DFT results

PBEsol run on trigonal Sc6O in #162 finished: density of states within about 0.2 eV of the Fermi energy = 1.467 states/eV per atom, Voigt–Reuss–Hill shear modulus = 42.21 GPa, polycrystalline Young's modulus (Hill) = 105.9 GPa, elastic stiffness constant C11 = 131.7 GPa, elastic stiffness constant C12 = 48.51 GPa, elastic stiffness constant C13 = 37.90 GPa
PBEsol run on tetragonal AlTiN2 in #141 finished: density of states within about 0.2 eV of the Fermi energy = 0.283 states/eV per atom, Voigt–Reuss–Hill shear modulus = 201.7 GPa, polycrystalline Young's modulus (Hill) = 486.6 GPa, elastic stiffness constant C11 = 517.9 GPa, elastic stiffness constant C12 = 174.3 GPa, elastic stiffness constant C13 = 140.8 GPa [experimental value: Ti0.5Al0.5N (alloy): Young's modulus 450 GPa (film, sputtered coating, approximate value, residual stress -1.5 GPa)]
r2SCAN run on tetragonal Al4CoAg3 in #123 finished: density of states within about 0.2 eV of the Fermi energy = 0.275 states/eV per atom, electron spin polarization in an energy window around EF = 2.62 %, largest on-site spin moment = 0.969 Bohr magnetons
MS0 run on tetragonal Mo5Nb2Ta in #139 finished: density of states within about 0.2 eV of the Fermi energy = 0.519 states/eV per atom
r2SCAN+rVV10 run on tetragonal CoFeS2 in #115 finished: density of states within about 0.2 eV of the Fermi energy = 0.364 states/eV per atom, ⟨vF⟩ = 4.288 10⁵ m/s
r2SCAN run on trigonal Mo2HfSi2C5 in #156 finished: density of states within about 0.2 eV of the Fermi energy = 0.352 states/eV per atom
r2SCAN run on orthorhombic RuZrK2O6 in #38 finished: density of states within about 0.2 eV of the Fermi energy = 0.284 states/eV per atom
AM05 run on cubic AlOs3 in #225 finished: density of states within about 0.2 eV of the Fermi energy = 1.039 states/eV per atom, ⟨vF⟩ = 2.624 10⁵ m/s
MS-B86bl run on orthorhombic Rh3V2 in #71, P = 16 GPa finished: density of states within about 0.2 eV of the Fermi energy = 0.931 states/eV per atom
HSE06 run on tetragonal Sn2GaCuBa in #107 finished: density of states within about 0.2 eV of the Fermi energy = 0.212 states/eV per atom
HISS run on TaV3Ga2C2 in P3m1 finished: density of states within about 0.2 eV of the Fermi energy = 0.395 states/eV per atom
WC run on cubic Ni3W in #223 finished: density of states within about 0.2 eV of the Fermi energy = 0.250 states/eV per atom
r2SCAN run on beta-MoB in Cmcm, +1% biaxial strain in the (010) plane finished: density of states within about 0.2 eV of the Fermi energy = 0.422 states/eV per atom, ⟨vF⟩ = 6.043 10⁵ m/s, strain energy per atom = 3.717 meV per atom, average in-plane stress (tensile positive) = 5.616 GPa
r2SCAN run on hexagonal Al6HfY in #187 finished: density of states within about 0.2 eV of the Fermi energy = 0.259 states/eV per atom
BLYP run on Ti4InC2P in P-6m2 finished: density of states within about 0.2 eV of the Fermi energy = 0.549 states/eV per atom
revTPSS run on GeSi8C in R3m, at 8 GPa finished: density of states within about 0.2 eV of the Fermi energy = 0.085 states/eV per atom
r2SCAN-L run on orthorhombic MoHf2N3 in #71 finished: density of states within about 0.2 eV of the Fermi energy = 0.362 states/eV per atom
r2SCAN run on tetragonal BiEr2N2 in #139 finished: density of states within about 0.2 eV of the Fermi energy = 0.597 states/eV per atom, electron spin polarization in an energy window around EF = -2.46 %, largest on-site spin moment = 2.954 Bohr magnetons
TM run on orthorhombic GaNb in #63, biaxial ε∥ = -0.5%, (010) plane (remark: doubtful: the average over energy may be far from the value at the Fermi level itself, and can even change the other way) finished: density of states within about 0.2 eV of the Fermi energy = 0.266 states/eV per atom
MS-B86bl run on trigonal VNbS3Te in #156 finished: density of states within about 0.2 eV of the Fermi energy = 0.535 states/eV per atom, electron spin polarization in an energy window around EF = 2.86 %, largest on-site spin moment = 0.972 Bohr magnetons
LDA+SOC run on trigonal RuK2O2F in #164 finished: density of states within about 0.2 eV of the Fermi energy = 0.691 states/eV per atom, largest on-site spin moment = 0.316 Bohr magnetons, maximum absolute m_orb over all atomic sites = 0.051 Bohr magnetons
PBEsol run on tetragonal PdIr2Si2 in #127, at the lattice parameters of Co2PdSi2 finished: density of states within about 0.2 eV of the Fermi energy = 0.274 states/eV per atom
AM05 run on Ca2N2H in C2/c finished: density of states within about 0.2 eV of the Fermi energy = 0.322 states/eV per atom
r2SCAN run on Sn7Si in R3m, -0.75% biaxial strain in the (11-20) plane finished: density of states within about 0.2 eV of the Fermi energy = 0.042 states/eV per atom, strain energy per atom = 1.166 meV per atom, average in-plane stress (tensile positive) = -0.754 GPa
PBEsol run on tetragonal Ga2SrB2N in #139 finished: density of states within about 0.2 eV of the Fermi energy = 0.203 states/eV per atom, isotropically averaged Drude plasma energy = 5.739 eV, intraband plasma energy for polarisation parallel to the basal plane = 5.650 eV, ħω_p,c = 5.913 eV, ρ0λ averaged over transport directions = 13.91 10⁻¹⁶ Ω m², resistivity–mean free path product in the basal plane = 15.15 10⁻¹⁶ Ω m²
WC run on orthorhombic AlV in #63 finished: density of states within about 0.2 eV of the Fermi energy = 0.667 states/eV per atom, ⟨vF⟩ = 2.846 10⁵ m/s
LDA+SOC run on TiCu2Co2 in I4/mmm finished: density of states within about 0.2 eV of the Fermi energy = 1.178 states/eV per atom, largest on-site spin moment = 1.452 Bohr magnetons, maximum absolute m_orb over all atomic sites = 0.095 Bohr magnetons
AM05 run on tetragonal In4CuNi2 in #139 (remark: doubtful) finished: density of states within about 0.2 eV of the Fermi energy = 0.381 states/eV per atom
rSCAN run on tetragonal Ga3Rh2Ni in #123, at the lattice parameters of IrRh2Ga3 finished: density of states within about 0.2 eV of the Fermi energy = 0.525 states/eV per atom
PBEsol run on L10 CuAu finished: density of states within about 0.2 eV of the Fermi energy = 0.280 states/eV per atom, ⟨vF⟩ = 9.556 10⁵ m/s
LAK run on ZrTe in P-6m2, -1.5% uniaxial strain along [11-20] finished: density of states within about 0.2 eV of the Fermi energy = 0.141 states/eV per atom, strain energy per atom = 1.670 meV per atom, uniaxial stress (tension positive) = -1.446 GPa
HSE06 run on TaNbSi3C5 in P3m1 (remark: doubtful: the average over energy may be far from the value at the Fermi level itself, and can even change the other way) finished: density of states within about 0.2 eV of the Fermi energy = 0.255 states/eV per atom